orthorhombic YScB4 (space group Pmmm, No. 47), (1+1) SL | r2SCAN+D3(BJ)-ATM | formation energy: -0.77 eV per atom
WVRh6 (space group P-6m2) | WC | density of states N(E) averaged over approximately EF ± 0.2 eV: 0.652 states/eV per atom